First-principles data

Within DFT-PBEsol, the neutral V_S defect (site 3 of 4) in SrAs2S4 (space group P1) (vs. pure elements, 35 atoms/cell) is found to have a formation enthalpy of 0.6 eV. The (11-20) surface of Ni2CuAl4 (space group R-3m) (film 4.1 angstroms in thickness) was studied in DFT-HSE06 (remark: doubtful: it includes the strain energy of another functional's geometry), where its specific surface energy equals 1.5 J/m².